Q: What does r2SCAN+rVV10 give for BiSn3Se4Br [No. 8]?
A: The density is 5.95 g/cm³, the energy above competing phases is 55 meV/atom and the cohesive energy is 3.28 eV/atom.

Q: What does DFT-r2SCAN give for CaGaAsF [R-3m]?
A: The density is 4.37 g/cm³, the energy above competing phases is 26 meV/atom and the cohesive energy is 4.22 eV/atom.

Q: What does DFT-r2SCAN give for PdSiS [No. 198]?
A: The density is 5.61 g/cm³ and the cohesive energy is 4.43 eV/atom.

Q: What does DFT-PBE give for Li7PS2 [P3m1]?
A: The density is 1.60 g/cm³, the energy above competing phases is 40 meV/atom and the cohesive energy is 3.15 eV/atom.

Q: What does DFT-r2SCAN give for SmRhSi3 [No. 107]?
A: The density is 6.50 g/cm³, the energy above competing phases is -12 meV/atom and the states at Fermi level is 0.31 per eV per atom.

Task: estimate the DFT-r2SCAN result for Ni5Be3Si4 [No. 160].
Answer: density 5.53 g/cm³, energy above competing phases 9 meV/atom, cohesive energy 4.90 eV/atom and states at Fermi level 0.29 per eV per atom

Task: estimate the r2SCAN+rVV10 result for NaMgN [No. 129].
Answer: density 2.53 g/cm³, energy above competing phases 88 meV/atom and cohesive energy 3.06 eV/atom

Task: estimate the DFT-r2SCAN result for tristrontium tungstate (Sr3WO6) [No. 14].
Answer: density 6.11 g/cm³, energy above competing phases 6 meV/atom and cohesive energy 6.03 eV/atom

Task: estimate the r2SCAN+rVV10 result for KLiMgS2 [No. 119].
Answer: density 2.05 g/cm³, energy above competing phases -8 meV/atom and cohesive energy 3.67 eV/atom

Task: estimate the DFT-r2SCAN result for potassium fluoroselenite (KSeO2F) [No. 11].
Answer: density 3.06 g/cm³, energy above competing phases -31 meV/atom and cohesive energy 3.64 eV/atom

Q: What does DFT-r2SCAN give for alpha-tribasic sodium phosphate?
A: The density is 2.69 g/cm³, the energy above competing phases is 33 meV/atom and the cohesive energy is 4.59 eV/atom.
In experiments on it, the cohesive energy is 3550.7 kJ/mol (enthalpy of atomisation at 298 K).

Task: estimate the DFT-r2SCAN result for Cs5AgCl4 [No. 123].
Answer: density 4.11 g/cm³, energy above competing phases 28 meV/atom and cohesive energy 2.92 eV/atom

Q: What does DFT-r2SCAN give for Li6AgBiO6 [R-3m]?
A: The density is 5.20 g/cm³, the energy above competing phases is 36 meV/atom and the cohesive energy is 3.86 eV/atom.

Q: What does DFT-r2SCAN give for ZrRuP [Pnma]?
A: The density is 8.10 g/cm³, the energy above competing phases is -140 meV/atom, the cohesive energy is 6.34 eV/atom and the states at Fermi level is 0.60 per eV per atom.

Task: estimate the DFT-r2SCAN result for Ca3N [C2/m].
Answer: density 2.03 g/cm³, energy above competing phases 12 meV/atom, cohesive energy 3.42 eV/atom and states at Fermi level 0.50 per eV per atom

Task: estimate the DFT-r2SCAN result for MgNi4Be3 [P4/mmm].
Answer: density 6.03 g/cm³, energy above competing phases 30 meV/atom, cohesive energy 4.32 eV/atom and states at Fermi level 0.28 per eV per atom